{"compound": "polar orthorhombic hafnium(IV) oxide", "space_group": "Pca2_1, No. 29", "system": "indium atom occupying a hafnium lattice site (In_Hf), charge 0, spin 1/2, about C1 symmetry, nucleus: Hf with 7 O at 2.05 to 2.20 Å, 2.14 Å from the atom with the most spin", "method": "DFT-HSE06", "remark": "a lower, rearranged state exists; the electron may be partly the host's own", "atomic spin population (Voronoi partitioning) [electrons]": -0.007, "d-orbital spin population in the atom's PAW sphere [electrons]": -0.007}